YAg2Si2 (space group I4/mmm, #139) by BEEF-vdW → energy of formation -0.3 eV/atom